Computed values

Q: What does r2SCAN+rVV10 give for 155Gd Mössbauer spectroscopy of GdHgRbSe$_3$ [No. 63]?
A: The Gd isomer shift relative to the SmPd$_3$ source is 0.55 mm/s, the quadrupole coupling eQV_zz at the Gd site is 3.54 mm/s, the EFG tensor eigenvalue V$_{zz}$ for Gd is 8.05 ×10²¹ V/m² and the asymmetry parameter η of the Gd EFG tensor is 0.15.

Q: What does r2SCAN give for As$_4$BaCo$_6$ [No. 139]?
A: The As 4p electron count per atom (filled states) is 3.9 and the occupied As 4p band center relative to the Fermi level is -4.51 eV.

Task: estimate the r2SCAN result for Sc3MoAl8 [R3m].
Answer: Re(ε) at 633 nm 2.5 and ε$_2$ at 633 nm 28

Q: What does r2SCAN give for Be$_{22}$W [No. 227]?
A: The DOS at E$_F$ is 0.16 per eV per atom.

Task: estimate the r2SCAN result for Y2Ag3BiSe6 [C2/m].
Answer: effective electron mass in the b direction 0.18 m₀, electron m* at 4° relative to the c axis 0.66 m₀ and electron effective mass at 4° from the normal to the bc plane 6.1 m₀

Q: What does r2SCAN+rVV10 give for CaCl$_4$KTl [No. 107]?
A: The E$_{form}$ is -2.16 eV per atom.

Task: estimate the r2SCAN+U result for K2CuCoF6 [P4/mmm].
Answer: interband contribution to ε$_2$ at 0.5 eV 3.7, interband contribution to ε$_2$ at 0.75 eV 1.3, interband contribution to ε$_2$ at 1 eV 0.52, interband contribution to ε$_2$ at 1.25 eV 0.11, interband contribution to ε$_2$ at 1.5 eV 0.00 and interband contribution to ε$_2$ at 2 eV 0.04

Q: What does r2SCAN+rVV10 give for C$_{20}$H$_{20}$O$_6$ [No. 2]?
A: The electron DOS mass m$_{de}$ is 4.8 m₀, the effective density of states at the conduction band edge at 300 K is 2.6e+20 cm^-3, the energy offset of the second conduction band from the first is 0.11 eV, the effective mass of a hole (m*$_h$) is 9.7 m₀, the effective hole mass for density of states calculations is 10 m₀ and the effective valence band density of states (300 K) is 8.1e+20 cm^-3.

Q: What does HSE06 give for Cl$_2$HfI$_2$ [No. 13]?
A: The computed direct gap E$_g$^dir is 3.38 eV, the computed band gap with SOC is 3.18 eV and the computed E$_g$^dir (with SOC) is 3.22 eV.

Task: estimate the r2SCAN result for Au$_2$Ca$_4$Rh [No. 166].
Answer: ratio of absorption cross-section to particle volume for a small sphere suspended in water at wavelengths of 400 to 700 nm 41 μm²/μm³ and ratio of absorption cross-section to particle volume for a small sphere suspended in water at wavelengths of 700 to 1350 nm 6.8 μm²/μm³

Task: estimate the r2SCAN+rVV10 result for C$_{10}$H$_6$Br$_2$O$_2$ [No. 14].
Answer: Br 4p electron count per atom (filled states) 5.0 and mean energy of the filled bromine 4p states measured from the valence band edge -1.97 eV

Task: estimate the r2SCAN result for As$_4$Rh$_6$Sc [No. 187].
Answer: CIELAB lightness L* 76, colour parameter a* 0.00, b* (CIELAB color) 2 and C*$_{ab}$ 2

Task: estimate the HSE06 result for FrFe2F6 [I41/amd].
Answer: computed energy band gap 0.00 eV

Task: estimate the r2SCAN+rVV10 result for As$_3$Y$_4$ [No. 166].
Answer: shear modulus G 38.3 GPa, Young's modulus 96.0 GPa, Poisson's ratio (μ) 0.25, D$_{calc}$ 5.19 g/cm3, bulk modulus B 64.9 GPa and universal anisotropic index 0.08

Q: What does r2SCAN+U+rVV10 give for NaBiCoCl6 [P-31c]?
A: The modulus of the Co atomic spin moment with SO coupling is 2.68 μB.

Task: estimate the r2SCAN result for GaIn$_2$Rh$_2$ [No. 127].
Answer: EFG tensor eigenvalue V$_{zz}$ for Ga 15.1 ×10²¹ V/m², asymmetry parameter η of the Ga EFG tensor 0.00, magnitude of the Ga quadrupole coupling constant 62.4 MHz and frequency of the uppermost Ga NQR line 31.2 MHz

Q: What does r2SCAN give for La$_4$N$_2$P [No. 63]?
A: The lanthanum 5d density of states at the Fermi energy per eV per lanthanum atom is 0.67, the lanthanum 4f density of states at the Fermi energy per eV per lanthanum atom is 0.076, the phosphorus 3p density of states at the Fermi energy per eV per phosphorus atom is 0.057 and the nitrogen 2p density of states at the Fermi energy per eV per nitrogen atom is 0.065.

Task: estimate the r2SCAN+rVV10 result for Cu2SO4 [Fddd].
Answer: Cu 3d electron count per atom (filled states) 9.7, mean energy of the filled copper 3d states measured from the valence band edge -1.46 eV, S 3p electron count per atom (filled states) 1.2, mean energy of the filled sulfur 3p states measured from the valence band edge -9.35 eV, O 2p electron count per atom (filled states) 4.7 and mean energy of the filled oxygen 2p states measured from the valence band edge -6.05 eV

Q: What does r2SCAN give for AuHf$_6$Sb$_2$ [No. 189]?
A: The electronic density of states N(E$_F$) with SO coupling is 0.54 per eV per atom.

Task: estimate the r2SCAN result for F$_4$PdTl$_2$ [No. 139].
Answer: modulus of the Pd atomic spin moment with SO coupling 1.25 μB

Task: estimate the r2SCAN+rVV10 result for ordered Rb$_{0.8}$Na$_{0.2}$At [No. 166].
Answer: Rb 4p electron count per atom (filled states) 6.0, mean energy of the filled rubidium 4p states measured from the valence band edge -9.90 eV, At 6p electron count per atom (filled states) 5.7 and mean energy of the filled astatine 6p states measured from the valence band edge -0.63 eV

Task: estimate the r2SCAN result for CaMg$_3$Pd [No. 65].
Answer: E$_{form}$ -0.38 eV per atom

Task: estimate the r2SCAN+rVV10 result for C$_{12}$H$_8$N$_4$Nd$_2$O$_{14}$ [No. 15].
Answer: shear modulus G 14.2 GPa, Young's modulus 36.4 GPa, Poisson's ratio (μ) 0.28, D$_{calc}$ 2.60 g/cm3, bulk modulus B 24.1 GPa and universal anisotropic index 4.0

Q: What does r2SCAN give for GaHf$_2$Ni$_4$Zn [No. 164]?
A: The bulk modulus B is 170 GPa.

Task: estimate the r2SCAN+rVV10 result for BrO$_2$U [No. 63].
Answer: in-plane conduction-band effective mass 16 m₀, electron DOS mass m$_{de}$ 15 m₀, effective density of states at the conduction band edge at 300 K 1.4e+21 cm^-3, energy difference from the first conduction band to the next with the same spin 0.13 eV, effective hole mass for density of states calculations 24 m₀ and effective valence band density of states (300 K) 2.9e+21 cm^-3

Q: What does r2SCAN give for MnNi$_8$Y$_3$ [No. 160]?
A: The C$_{11}$ is 209 GPa, the C$_{12}$ is 102 GPa, the C$_{13}$ is 90.2 GPa, the C$_{33}$ is 223 GPa, the C$_{44}$ is 47.4 GPa and the C$_{14}$ is -7.3 GPa.

Q: What does r2SCAN give for CeAuIn [P-62m]?
A: The CIELAB lightness L* is 78, the colour parameter a* is 3, the b* (CIELAB color) is 6 and the C*$_{ab}$ is 7.

Q: What does r2SCAN+U+rVV10 give for Cl$_5$In$_2$MnNa [No. 36]?
A: The Mn 3d electron count per atom (filled states) is 5.2, the mean energy of the filled manganese 3d states measured from the valence band edge is -3.79 eV, the In 5s electron count per atom (filled states) is 1.9, the mean energy of the filled indium 5s states measured from the valence band edge is -2.14 eV, the In 5p electron count per atom (filled states) is 0.8 and the Cl 3p electron count per atom (filled states) is 5.6.

Task: estimate the r2SCAN+rVV10 result for C14H12F2MgO6 [P21/c].
Answer: atomic volume 9.8 A^3/atom

Q: What does r2SCAN give for BeLa$_2$O$_5$Sr [No. 33]?
A: The formation energy relative to the convex hull is 0.0 meV/atom, the energy of cohesion is 6.48 eV per atom and the D$_{calc}$ is 6.31 g/cm3.

Q: What does r2SCAN+rVV10 give for As$_3$La$_8$Se$_4$Te [No. 166]?
A: The shear modulus G is 39.4 GPa, the Young's modulus is 99.7 GPa, the Poisson's ratio (μ) is 0.27, the D$_{calc}$ is 6.29 g/cm3, the bulk modulus B is 71.2 GPa and the universal anisotropic index is 1.8.

Q: What does r2SCAN+rVV10 give for As$_3$BiSe$_2$Y$_6$ [No. 12]?
A: The electronic density of states N(E$_F$) with SO coupling is 0.30 per eV per atom.